{"compound": "PtZrHfS₆", "space_group": "P3m1, #156", "system": "ε_biax = +2.25% in the (0001) plane, all other strains zero", "method": "rVV10", "minimum optical phonon frequency ω_min at the Γ point (imaginary modes negative) [cm-1]": 20.56}
{"compound": "AuAlS2", "space_group": "I-42d", "method": "DFT-PBEsol", "minimum optical phonon frequency ω_min at the Γ point (imaginary modes negative) [cm-1]": -29.78}
{"compound": "GaSiO₃", "space_group": "P-31m, #162", "method": "DFT-PBEsol", "minimum optical phonon frequency ω_min at the Γ point (imaginary modes negative) [cm-1]": 182.9, "ε∞ (isotropic average)": 3.553, "static refractive index n(0) averaged over directions": 1.885, "optical anisotropy Δn (ne − no)": 0.083}
{"compound": "Pt₃Y₂Ca", "space_group": "P4/mmm, #123", "method": "DFT-PBEsol", "minimum optical phonon frequency ω_min at the Γ point (imaginary modes negative) [cm-1]": 50.82, "e-ph resistivity at 300 K (I ∥ ab) [μΩ cm]": 8.290, "ρph(300 K) along c [μΩ cm]": 8.703, "λep": 0.245, "average distance an electron travels between collisions at 300 K [nm]": 13.37}
{"compound": "CuNiZrSi₂", "space_group": "I-4m2, #119", "system": "+1.2% strain applied along the [100] axis", "method": "SevenNet-l3i5 (machine-learned potential)", "minimum optical phonon frequency ω_min at the Γ point (imaginary modes negative) [cm-1]": 136.5}
{"compound": "AgKCsSb", "space_group": "P2₁/m, #11", "method": "MACE-MPA-0 (machine-learned potential)", "minimum optical phonon frequency ω_min at the Γ point (imaginary modes negative) [cm-1]": 38.55}
{"compound": "MgCrCl6", "space_group": "R-3", "method": "DFT-PBEsol", "minimum optical phonon frequency ω_min at the Γ point (imaginary modes negative) [cm-1]": 107.5}
{"compound": "HfZrNi4B4", "space_group": "Cmmm", "system": "+2.4% shear strain between [001] and [010]", "method": "DFT-PBEsol", "minimum optical phonon frequency ω_min at the Γ point (imaginary modes negative) [cm-1]": 146.7}
{"compound": "Hf₂SiC", "space_group": "P6₃/mmc, #194", "system": "keeping the Hf₂SiN lattice", "method": "DFT-r2SCAN", "minimum optical phonon frequency ω_min at the Γ point (imaginary modes negative) [cm-1]": 69.42}
{"compound": "Al₄AsSb₃", "space_group": "Amm2, #38", "method": "PET-OMat-S (machine-learned potential)", "minimum optical phonon frequency ω_min at the Γ point (imaginary modes negative) [cm-1]": 44.57, "average κL at 300 K [W/mK]": 28.54, "isotropic average of the lattice thermal conductivity tensor at 300 K in the absence of isotopic disorder [W/mK]": 29.07}
{"compound": "AgGa3As2Te2", "space_group": "P-4m2", "method": "DFT-PBEsol", "minimum optical phonon frequency ω_min at the Γ point (imaginary modes negative) [cm-1]": 28.33}
{"compound": "AlGa₃As₂Sb₂", "space_group": "Pmm2, #25", "system": "keeping the Ga₃AlP₂Sb₂ lattice", "method": "DFT-r2SCAN", "minimum optical phonon frequency ω_min at the Γ point (imaginary modes negative) [cm-1]": 52.92}
{"compound": "PdTa", "space_group": "Pmma, #51", "method": "DFT-r2SCAN", "minimum optical phonon frequency ω_min at the Γ point (imaginary modes negative) [cm-1]": 19.85}
{"compound": "PtV₄", "space_group": "R-3m, #166", "method": "DFT-r2SCAN", "minimum optical phonon frequency ω_min at the Γ point (imaginary modes negative) [cm-1]": 153.6}
{"compound": "pyrite-type PtSb₂", "space_group": "Pa-3, #205", "system": "under biaxial strain of -2.25% in the (001) plane", "method": "SevenNet-0 (machine-learned potential)", "minimum optical phonon frequency ω_min at the Γ point (imaginary modes negative) [cm-1]": 39.23}
{"compound": "Pd₅CuTi₂", "space_group": "I4/mmm, #139", "method": "DFT-r2SCAN", "minimum optical phonon frequency ω_min at the Γ point (imaginary modes negative) [cm-1]": 85.11}
{"compound": "SnGe₅S₂Te₄", "space_group": "Cm, #8", "method": "DFT-r2SCAN", "minimum optical phonon frequency ω_min at the Γ point (imaginary modes negative) [cm-1]": 23.50}
{"compound": "TiGe", "space_group": "P-6m2, #187", "method": "HISS", "minimum optical phonon frequency ω_min at the Γ point (imaginary modes negative) [cm-1]": -53.29}
{"compound": "O", "space_group": "P4₂/mnm, #136", "method": "rVV10", "remark": "doubtful: two programs disagree under rVV10", "minimum optical phonon frequency ω_min at the Γ point (imaginary modes negative) [cm-1]": 27.86}
{"compound": "SnSe₂", "space_group": "R3m, #160", "method": "vdW-DF2", "remark": "doubtful: it relaxed to a cell whose proportions differ from the given one's by over 8%", "minimum optical phonon frequency ω_min at the Γ point (imaginary modes negative) [cm-1]": 19.38}
{"compound": "Hg₅SSe₃Te", "space_group": "R3m, #160", "method": "DFT-PBEsol", "remark": "metallic, and in good metals electrons carry most of the heat; the lattice part leaves out scattering by electrons, so may be too high", "minimum optical phonon frequency ω_min at the Γ point (imaginary modes negative) [cm-1]": 15.33, "average κL at 300 K [W/mK]": 0.626, "in-plane (⊥ c) lattice thermal conductivity at 300 K [W/mK]": 0.660, "isotropic average of the lattice thermal conductivity tensor at 300 K in the absence of isotopic disorder [W/mK]": 0.627}
{"compound": "RuMnP₄", "space_group": "P2/m, #10", "method": "DFT-r2SCAN", "remark": "doubtful", "minimum optical phonon frequency ω_min at the Γ point (imaginary modes negative) [cm-1]": 184.2}
{"compound": "Be6S5O", "space_group": "P31m", "system": "+1.6% biaxial strain in the (0001) plane, other dimensions held", "method": "PBEsol+D3(BJ)", "minimum optical phonon frequency ω_min at the Γ point (imaginary modes negative) [cm-1]": 171.0, "ε∞ (isotropic average)": 5.332, "static refractive index n(0) averaged over directions": 2.309, "optical anisotropy Δn (ne − no)": 0.022}
{"compound": "V₃Te", "space_group": "Pm-3m, #221", "method": "DFT-PBEsol", "minimum optical phonon frequency ω_min at the Γ point (imaginary modes negative) [cm-1]": 133.6}